SevenNet-l3i5 (machine-learned potential) predicts that La2Ni2SiAs [P-6m2] has a shear modulus (Hill average) of 28.73 GPa, a Young's modulus (Hill average) of 78.55 GPa, an elastic constant C11 of 143.7 GPa, an elastic constant C12 of 97.75 GPa, an elastic constant C13 of 76.21 GPa and an elastic constant C33 of 115.2 GPa.
PET-OMAD-S (machine-learned potential) gives Cd2HgZnSe4 [Amm2] a shear modulus (Hill average) of 17.58 GPa, a Young's modulus (Hill average) of 47.49 GPa, a Poisson's ratio (Hill average) of 0.350, a longitudinal speed of sound in a polycrystal of 3.495 km/s, a transverse speed of sound in a polycrystal of 1.677 km/s and an elastic Debye temperature of 187.6 K.
PBEsol predicts that In6P5Sb [P3m1] has a shear modulus (Hill average) of 27.45 GPa, a Young's modulus (Hill average) of 71.55 GPa, an elastic constant C11 of 99.16 GPa, an elastic constant C12 of 45.80 GPa, an elastic constant C13 of 34.24 GPa and an elastic constant C33 of 119.2 GPa.
PBEsol predicts that TaNbRu3Co3 [P4mm] has a shear modulus (Hill average) of 134.9 GPa, a Young's modulus (Hill average) of 348.8 GPa, an elastic constant C11 of 396.5 GPa, an elastic constant C12 of 219.9 GPa, an elastic constant C13 of 226.3 GPa and an elastic constant C33 of 390.7 GPa.
EAM (force field) predicts that CoPtCu10 [C2/m] has a shear modulus (Hill average) of 57.00 GPa, a Young's modulus (Hill average) of 148.5 GPa, a highest zone-centre vibration of the computed cell of 289.6 cm⁻¹, an energy of mixing from PtCu5 and CoCu5 in the Cmmm structure of 5.863 meV/atom, a Poisson's ratio (Hill average) of 0.303 and a longitudinal speed of sound in a polycrystal of 4.364 km/s.
MACE-MPA-0 (machine-learned potential) gives VAu [P4/nmm] a shear modulus (Hill average) of 42.58 GPa, a Young's modulus (Hill average) of 116.5 GPa, an elastic constant C11 of 164.2 GPa, an elastic constant C12 of 135.3 GPa, an elastic constant C13 of 134.0 GPa and an elastic constant C33 of 187.9 GPa.
HSE06 predicts that SrAg2O2 [P-3m1] has a shear modulus (Hill average) of 32.76 GPa, a Young's modulus (Hill average) of 87.03 GPa, an elastic constant C11 of 135.4 GPa, an elastic constant C12 of 58.63 GPa, an elastic constant C13 of 71.34 GPa and an elastic constant C33 of 94.57 GPa.
PET-MAD-S 1.6+D3(BJ) (machine-learned potential) gives Fr2CuAgTiSe4 [C222] a shear modulus (Hill average) of 16.18 GPa, a Young's modulus (Hill average) of 40.92 GPa, a Poisson's ratio (Hill average) of 0.265, a longitudinal speed of sound in a polycrystal of 2.881 km/s, a transverse speed of sound in a polycrystal of 1.630 km/s and an elastic Debye temperature of 174.2 K.
MACE-MPA-0+D3(BJ) (machine-learned potential) predicts that Al4S4BrClI2 [P1] has a shear modulus (Hill average) of 6.66 GPa, a Young's modulus (Hill average) of 16.85 GPa and a Poisson's ratio (Hill average) of 0.266.
PET-MAD-S 1.6 (machine-learned potential) gives NbCuZn [P-6m2] a shear modulus (Hill average) of 58.08 GPa, a Young's modulus (Hill average) of 153.1 GPa, an elastic constant C11 of 228.5 GPa, an elastic constant C12 of 90.07 GPa, an elastic constant C13 of 112.0 GPa and an elastic constant C33 of 179.7 GPa.
PBEsol predicts that BaPb3Se4 [Cmmm] has a shear modulus (Hill average) of 25.33 GPa, a Young's modulus (Hill average) of 64.96 GPa, a Poisson's ratio (Hill average) of 0.282, a longitudinal speed of sound in a polycrystal of 3.354 km/s and a transverse speed of sound in a polycrystal of 1.848 km/s.
PBEsol predicts that MgAlNS [P4/mmm] has a shear modulus (Hill average) of 103.7 GPa, a Young's modulus (Hill average) of 244.8 GPa, an elastic constant C11 of 290.2 GPa, an elastic constant C12 of 45.59 GPa and an elastic constant C13 of 60.20 GPa.